Simulation summary

With r²SCAN+rVV10, we obtain for HBr on GaN(101̄0) with every top Ga capped by one OH and every top N capped by one H (coverage 1.01 per nm², reacted: split into Br (unbound) and H (on O), 1 Br-H bond opened) (remark: not checked against measurements; other products may be lower) a reactive adsorption energy from the gas (negative if exothermic) of -1.10 eV.
With binary-encounter-Bethe (BEB) theory on G0W0 levels//ωB97X-D3(BJ), we obtain for gaseous CBr3 (name: tribromomethyl radical) (remark: not checked against measurements) a total electron-impact ionization cross section at 70 eV of 14.5 Å², a total electron-impact ionization cross section at 100 eV of 13.6 Å², a total electron-impact ionization cross section at 200 eV of 10.2 Å², a total electron-impact ionization cross section at 500 eV of 5.73 Å² and a total electron-impact ionization cross section at 1000 eV of 3.41 Å².
With r²SCAN+rVV10, we obtain for the band of the antisymmetric N-C stretch of CH3 bonded to N (the higher in wavenumber of 2 such; 2 modes per cell) at the reacting site after the step Ti(NMe2)4 → Ti(NMe2)3* + NMe2* on Ru(0001), with a quarter layer of O in hcp hollows (2×2) (1.0 nm² cell) (remark: not checked against measurements; the product may have lower forms) an out-of-plane IR intensity per cell of 17 km/mol.
With LAK on r²SCAN geometries, we obtain for an O atom (bonded to 3 Ga and 1 Zn; 3.73 Å from the defect) at an O vacancy holding one H (charge +1; as H on metal; the missing O was bonded to 3 Ga; nearest metals Ga at 1.7 Å, Ga at 2.3 Å, Ga at 2.5 Å, Ga at 2.9 Å and Ga at 3.3 Å) in amorphous gallium-zinc oxide (5:1 Ga:Zn) (remark: such values missed their lab check; a learned potential made the glass) a ¹⁷O quadrupolar coupling constant C_Q of 3.02 MHz.
Calculations on the reaction Pt(CH3)2(CO)2* → Pt(CH3)2(CO)* + CO* on Si-terminated PtSi(011) (axes b < a < c) precovered with 5.7 I per nm² (lateral cell area: 1.58 nm²) with harmonic transition-state theory on RPBE//rev-vdW-DF2 (remark: the barrier may be too high, as the path starts above the reactants' lowest state; no saddle was found on the path; may be too fast, as any rise to the separated fragments isn't counted) yield a common logarithm of the reaction probability per surface collision from the gas phase at 300 °C, layer blocking not included of -15.4.
With r²SCAN with HSE06 band edges, we obtain for Bᵢ in ordered ZnSe₀.₂₅S₀.₇₅ (P4̄3m) (ordered alloy) (remark: a lower state may be missing; an unsure finite-size correction; the host's gap may be too narrow) a transition level (3+/1+) above Ev of 1.06 eV and a transition level (3+/1+) below Ec of 1.97 eV.
With r²SCAN, we obtain for Mo on Si's site in Ni3Si (Pm-3m) (rich limits set by the pure elements or spontaneous vacancies, ignoring other compounds) (remark: not checked against measurements) a solution energy of Mo under Ni-rich conditions, relative to bulk Mo of 0.30 eV and a solution energy of Mo under Si-rich conditions, relative to bulk Mo of 2.04 eV.
Calculations on an ordered monolayer of the aminosilane C14H16F17NSi (O-H* + R-SiMe2(NMe2) → O-SiMe2R* + HNMe2, R = 1H,1H,2H,2H-perfluorodecyl) on α-Al₂O₃(11̄02) (hydroxylated, terminal OH 4.1/nm², bridging OH 4.1/nm²) (areal density 2.05 nm⁻², 1-molecule supercell) with rev-vdW-DF2 (remark: this kind of calculation missed its lab check; such tilts were far too large) yield a tilt angle of the tails relative to the surface normal of 55 deg.